DFT results

compound  symmetry  system  method  remark  result
regular Si-O bond near the a-SiO2/a-InGaZnO4 interface  -  0.1 Å into the amorphous InGaZnO4 from interface 2, total charge 0, reaction: Si-O + HF → Si-F + H-O  r2SCAN  one path at one site in one model; may include a change elsewhere in the stack; only H's modes are counted, with one too many at the saddle; not checked against measurements  zero-point energy of the transition state minus that of the reactant state, with hydrogen -0.001 eV; zero-point energy correction to the forward activation energy, with deuterium 0.000 eV; zero-point correction to the reverse barrier with hydrogen -0.027 eV; change in reverse barrier height due to zero-point energy, D case -0.019 eV; zero-point energy correction to the reaction energy, with hydrogen 0.027 eV; ΔZPE of reaction for D 0.019 eV
F-43m 3C-SiC with Ga impurities filling 3.12% of the C sites (N_Ga = 1.5×10²¹ cm⁻³)  -  non-SOC calculation, ordered array of neutral impurities, host at its undoped r2SCAN lattice constants  TASK on r²SCAN geometries  not checked against measurements; the valence band edge is ill-defined  calculated mean energy of the second-lowest majority-spin impurity band in the gap (above the valence band edge) 0.94 eV; calculated bottom of the second-lowest majority-spin impurity band in the gap (above the valence band edge) 0.80 eV; calculated top of the second-lowest majority-spin impurity band in the gap (above the valence band edge) 1.12 eV; filling of the second-lowest majority-spin impurity band in the gap 100 %; share on Ga of the second-lowest majority-spin impurity band in the gap 29 %; weight of the second-lowest majority-spin in-gap impurity band on the atoms neighboring Ga 23 %
Si3N4 on the polar planes of Al0.25Ga0.75N  -  N atom (bonded to 3 Ga at 1.88 Å; 5.6 Å from the defect's centre; 0.8 Å into the Al0.25Ga0.75N from the interface at the N face (000-1) of Al0.25Ga0.75N) at an N vacancy (charge -1; 2.3 Å into the amorphous Si3N4 from the interface at the N face (000-1) of Al0.25Ga0.75N) in a stack  HSE06 ΔSCF  atoms' shifts narrowly missed their lab check; one small model of the interface; includes a wider rearrangement of the stack; a bond of the stack has broken  N 1s core-level shift (CLS) referenced to the same atom in the defect-free cell -0.17 eV
hydrogenated amorphous silicon carbide (SiC:H) with 42% H (modelled as Si40C44H60)  -  reaction Si-C + HF → Si-F + H-C of one molecule with one Si-C bond, at one 1.9 Å bond picked for a low transition state, with the attacked Si bonded to 4 C, and the leaving C to 4 Si at angles of 86°, 121° and 122° to the bond  r²SCAN+rVV10  barely checked against measurements; the glass is a bond-switching model; probably about 0.2 eV too low, to judge by coupled cluster on molecules  ΔE‡ (relative to the separated gas molecule and glass) 0.51 eV; activation energy relative to the molecule's lowest-energy state next to the bond 0.94 eV
rhombohedral YOF  R-3m, rhombohedral  point defect Ru_i  DD-RSH-CAM  a lower state may be missing; this method missed its lab check on levels  emission FWHM at 300 K for hole capture in charge state +1 0.81 eV
bulk ZnO (P63mc) in which sulfur occupies 6.25% of the oxygen positions (impurity density 2.6×10²¹ cm⁻³)  -  non-SOC calculation, ordered array of neutral impurities, host at its undoped r2SCAN lattice constants  r2SCAN  not checked against measurements  v_doped/v_undoped (conduction band velocity, supercell folding corrected, at the filling level for one electron per dopant) 1.01; spectral weight retained by the unfolded CB at the energy that one electron per dopant would fill it to 92 %; fraction of conduction-band weight on sulfur at the level one electron per dopant would fill to 2.8 %; fraction of the conduction band on the replaced host atom prior to doping, at the filling level for one electron per dopant 3.7 %
dissociation of adsorbed N2H4 into 2 adsorbed NH2 on Mo(110) at a Cp precoverage of 1.7 nm⁻²  -  1.75 nm² of surface per periodic cell  harmonic transition-state theory on RPBE//rev-vdW-DF2  any barrier to entering the layer is left out  log10 of the reactive uptake coefficient at 300 °C, excluding site blocking by the layer -1.2
H/Ge(100)-(2×1) with H-Ge-Ge-H dimers  -  etch step (*Ge)2(*GeH)GeH + HF(g) → (*Ge)(*GeH)GeHF + *GeH (HF breaking the Ge-Ge back bond), simulation cell of 1.28 nm²  transition-state theory on HSE06-D3(BJ)//r²SCAN+rVV10 with a ωB97M-V cluster correction  r2SCAN+rVV10 missed its lab check on barriers  base-10 logarithm of the reaction rate in s⁻¹ per unoccupied site, starting from the gaseous reactant at 1 Torr and 25 °C -24.5; base-10 logarithm of the reaction rate in s⁻¹ per unoccupied site, starting from the gaseous reactant at 1 Torr and 250 °C -12.6; base-10 logarithm of the reaction rate in s⁻¹ per unoccupied site, starting from the gaseous reactant at 1 Torr and 600 °C -6.2; log10(k/s⁻¹) for barrier crossing from the adsorbed state at 25 °C -18.3; log10(k/s⁻¹) for barrier crossing from the adsorbed state at 250 °C -5.3
TiN(111), with a full layer of NH in the places of the next N  -  butanethiol adsorbed, 0.93 nm² cell  transition-state theory on rev-vdW-DF2//r²SCAN+rVV10  not checked against measurements  150 °C rate constant for desorption as the intact molecule, as log10(k/s⁻¹) 12.2
the aqueous reaction H11N7Si4 (SMILES N[Si]12N[SiH]3N[SiH](N[SiH](N3)N1)N2) + H2O → H13N7OSi4 (SMILES N[SiH]1N[SiH]2N[SiH](N1)N[Si](N)(O)N2)  -  undissociated molecules at 1 mol/L in pure water, no explicit solvent  LC-ωPBE-D3(BJ)/SMD//B3LYP-D4  checked against only a few measurements  reaction Gibbs energy Δ_rG at 25 °C -79.4 kJ/mol
monoclinic ZrO2  -  point defect C_O, charge +1, spin 1/2, on the O site with 3 Zr at a mean 2.09 Å, about C1 symmetry, nucleus: Zr with 7 O at 2.04 to 2.31 Å, 3.22 Å from the atom with the most spin  PBEsol on HSE06 geometries  this charge is never the stable one; the isotropic part is numerically unsure by about 3 MHz; the isotropic part lacks core polarization  ⁹¹Zr Fermi contact term A_iso -13.2 MHz
diamond cubic Si  Fd-3m, cubic  Pt_Si–F_i pair, charge 0, spin 1/2, about Cs symmetry, nucleus: Pt with 4 Si at 2.25 to 2.35 Å, part of the defect and with the most spin  DD-PBE0 on HSE06 geometries  transition-metal guests' couplings missed their lab check; sensitive to the k-mesh; much of the isotropic part may be the PAW potential's error; the orbital term is left out, and may be large  isotropic ¹⁹⁵Pt hyperfine coupling constant A_iso -313 MHz